First-principles data

Crystal  Symmetry  System  Theory  Remark  Result  experimental value
MnFe9Co2  P4/mmm  -  r²SCAN  -  electronic DOS in a window of about ±0.4 eV centered on the Fermi energy 0.752 states/eV per atom; near-EF spin polarization -20.26 %; maximum site-projected spin moment 2.848 μ_B  -
CaBSi  P-6m2  -  LDA  -  mean atomic volume 15 Å³ per atom  -
ordered Sr₀.₅Ca₀.₅Sn₃  R-3m  -  GGA-PBEsol  -  electronic DOS in a window of about ±0.4 eV centered on the Fermi energy 0.459 states/eV per atom  -
HgCd₃Ca₄Ge₄  I-42m  -  LAK  doubtful: it includes the strain energy of another functional's geometry  mixing enthalpy with respect to P4/nmm CaHgGe and P4/nmm CaCdGe -1.643 meV/atom  -
Hf6MoAl  I4/mmm  (100) surface, 9.0 Å film  HSE  -  vacuum work function 4.0 eV  -
LiP(010) surface  P2₁/c  4.9 Å thick  HSEsol  -  IP 4.4 eV  -
GaZn₂NiIr₂Zr₃  Cm  neutral Ni on the Zn site, 27-atom supercell, referenced to the pure elements  vdW-DF-C09  doubtful: it includes the strain energy of another functional's geometry  formation enthalpy 0.6 eV  -
SnSc₂N  P6₃/mmc  -  HSE  doubtful: it includes the strain energy of another functional's geometry  formation enthalpy -1.4 eV/atom  -
Co₅Rh₂Ru₂  Imm2  -  GGA-PBEsol  -  formation enthalpy 0.1 eV/atom  -
Sn₂MnBa₃O₉  P-3m1  Bi-for-Sn substitution, site fraction 1/4  DD-r2SCANH  -  theoretical largest spacing between adjacent energy levels near the Fermi level 0.677 eV; theoretical energy separation between the highest filled and lowest empty states 0.677 eV; net spin magnetic moment per cell 7 μ_B; maximum site-projected spin moment 3.078 μ_B  -
SnMgNa₂Se₄  I-4  -  r²SCAN  -  softest optical mode frequency at q = 0 (negative if unstable) 55.89 cm^-1  -
InNi₅P  P4/mmm  neutral In-site vacancy, 28-atom simulation cell  GGA-PBEsol  -  electronic DOS in a window of about ±0.4 eV centered on the Fermi energy 0.962 states/eV per atom  -
Sn₂Au₃Ge₂  C2/m  -  HSE  -  electronic DOS in a window of about ±0.2 eV centered on the Fermi energy 0.288 states/eV per atom  -
Ru₃W  I4/mmm  -  MACE-MPA-0 (machine-learned potential)  without LO-TO splitting  highest Γ-point phonon frequency 192 cm^-1  -
ordered Zr₀.₅Ti₀.₅N  P-3m1  -  HSE  -  electronic DOS in a window of about ±0.4 eV centered on the Fermi energy 0.301 states/eV per atom  -
Ga2Al2NP3  P1  neutral Al vacancy (next to 2 N), 32-atom cell, from the pure elements  vdW-DF-C09  doubtful: it includes the strain energy of another functional's geometry  formation enthalpy 4.1 eV  -
BaCa3Ag4Se2Te2F4  I4mm  -  HSE  -  theoretical band gap 1.9 eV  -
Rh₃WMg₂  P4/mmm  neutral W on the Mg site, 24-atom simulation cell  HSE  -  electronic DOS in a window of about ±0.4 eV centered on the Fermi energy 0.404 states/eV per atom  -
PdAgSn4  P4/mmm  -  GGA-PBEsol  -  softest optical mode frequency at q = 0 (negative if unstable) 42.76 cm^-1  -
RuY₃Mg₇  P6₃/mmc  Ir-for-Ru substitution, site fraction 1/4  MACE-MPA-0 (machine-learned potential)  -  substitution energy E_sub -1.0 eV  -
Ta₂NiSe₆  C2/m  -  r2SCAN+D3(BJ)  -  mean layer spacing 6.226 Å  -
wolframite-type MgWO4  P2/c  Sr substituting for W, 1 in 8  r2SCAN+D3(BJ)-ATM  -  net spin magnetic moment per cell 4 μ_B; maximum site-projected spin moment 0.836 μ_B  -
Hg₂Cd₂Te₃S  P1  -  Stillinger-Weber (force field)  -  mean atomic volume 31 Å³ per atom  -
Al₄CuNiRu₂(100) surface  I4mm  6.0 Å thick  r²SCAN  -  vacuum work function 4.8 eV  -
Ge₆TeSe₅  Cm  -  GGA-PBEsol  -  formation enthalpy -0.2 eV/atom  -
CaMgAu2  P4/mmm  -  rVV10  doubtful: it includes the strain energy of another functional's geometry  formation enthalpy -0.7 eV/atom  -
Ti₂N₂S  Cmc2₁  -  HSE  -  theoretical lowest direct bandgap 2.206 eV  -
Ti₃La₄O₁₂  R-3  Te-for-Ti substitution (site 1 of 2), site fraction 1/6  r²SCAN  -  substitution energy E_sub 9.0 eV  -
IrTa  Pmma  Au-for-Ir substitution (site 1 of 2), site fraction 1/12  HSE  -  electronic DOS in a window of about ±0.4 eV centered on the Fermi energy 0.596 states/eV per atom  -
Zn₃NbZr₄  P4/mmm  -  PBEsol+DMFT  -  highest long-lived on-site d-electron moment in the paramagnetic (PM) phase 0.188 μ_B; maximum equal-time d-shell moment 1.765 μ_B  -
SnCr₄S₈(001) surface  F-43m  15.0 Å thick  HSE  -  IP 6.1 eV  -
bridgmanite (MgSiO₃)  Pnma  As-for-O substitution (4-fold site), site fraction 1/24  PBEsol+D3(BJ)  -  theoretical largest spacing between adjacent energy levels near the Fermi level 1.841 eV; theoretical energy separation between the highest filled and lowest empty states 0.499 eV  undoped MgSiO3 (enstatite, Pbca): band gap = 8.8 eV (300 K, normal-incidence specular reflectance)